[DD-PBE0 on HSE06 geometries] GaN, defect pair of an In substitutional on Ga and a Mn substitutional on Ga, charge 0, spin 2, about Cs symmetry, nucleus: Ga with 4 N at 1.94 to 1.96 Å, 3.13 Å from the atom with the most spin, mean of 2 alike: nuclear quadrupole coupling constant (NQCC) of gallium-69 = 5.11 MHz, spin density integrated over the atom's Voronoi cell = 0.004 electrons